Simulation summary

Within GGA-PBEsol, a Zn dopant on a Ga site in hexagonal PuGa$_3$ (on 1 of 18 sublattice sites) (remark: not the ground state) is found to have a substitution energy of 0.5 eV.

A neutral Mg-on-Se antisite (site 2 of 2) in MgMnSe$_2$O$_8$ (I$\bar{4}$m2) (cell size N$_{atoms}$ = 36) was studied in HSE06 (remark: doubtful), where its calculated widest gap near the Fermi level equals 1.964 eV.

Within GGA-PBEsol, C substituting for P (site 1 of 3) in In7N3P3As (Cm) (1 in 6) (remark: doubtful: it relaxed to a cell whose proportions differ from the given one's by over 8%) is found to have a substitution energy of 2.8 eV.

The (101) face of Y$_4$ScCu$_5$ (P4/mmm) (thickness t = 13.3 Å) was studied in LDA, where its calculated band gap equals 0.0 eV.

Within HSE06, a Ni dopant on a Pt site in RhPtAg (P4/nmm) (dopant: Ni, 12.5%) is found to have a density of states within about 0.4 eV of the Fermi level of 0.580 states/eV per atom.

Within r2SCAN+rVV10, a Pb dopant on a Ru site in RuTlF$_6$ (R$\bar{3}$) (on 1 of 4 sublattice sites) is found to have a net spin moment of the cell of 8 μB and a largest spin moment on one atom of 1.763 μB.

Within r²SCAN, the (100) face of Pb$_3$SnSe$_4$ (I4/mmm) (thickness t = 12.1 Å) is found to have a surface energy of 0.1 J/m².

The (11$\bar{2}$0) face of SrCuAs (P$\bar{6}$m2) (thickness t = 4.2 Å) was studied in HSE06 (remark: doubtful: this k-mesh is coarse for a metal), where its electron affinity equals 2.4 eV.

N substituting for O (site 3 of 3) in MgLa2HfO6 (P21/c) (8.33% N) was studied in HSE06, where its lattice constant a equals 5.650 Å, its lattice constant b equals 5.761 Å, its lattice constant c equals 9.905 Å, its mean distance from the doped site to its 4 nearest neighbours equals 2.340 Å and its change in volume per atom equals 1.186 %.

Within rMS-RPBEl, the (11$\bar{2}$0) face of Sn$_2$Ge$_3$Se$_2$Te$_3$ (R3m) (thickness t = 8.3 Å) is found to have an electron affinity of 3.9 eV.

Within GGA-PBEsol, a thin (110)-oriented layer of MgSc$_3$In$_2$ (slab thickness of about 8 Å) is found to have a lattice constant a of 4.995 Å, a lattice constant b of 10.47 Å, a mean distance to the nearest neighbour of 2.998 Å and a height between the outermost atoms of 5.302 Å.

Within r2SCAN+D3(BJ), Ga4Ge4TeS3 (Pm) is found to have a volume of 24 Å³ per atom.

A Ti dopant on a Ta site (site 1 of 4) in Ta$_2$CN (P$\bar{6}$m2) (dopant: Ti, 4.17%) was studied in HSE06, where its density of states within about 0.4 eV of the Fermi level equals 0.432 states/eV per atom.

A neutral O interstitial in BaCaLa2Rh (P4/mmm) (30-atom cell, from the pure elements) was studied in r²SCAN, where its formation energy equals -5.6 eV.

The (010) face of Sc$_2$InN$_3$ (Pmmn) (thickness t = 9.1 Å) was studied in r²SCAN, where its electron affinity equals 2.6 eV.

A thin (111)-oriented layer of La$_6$CSb$_2$ (~12 Å thick, indexed on the ordered crystal's axes) was studied in rev-vdW-DF2, where its work function equals 3.1 eV.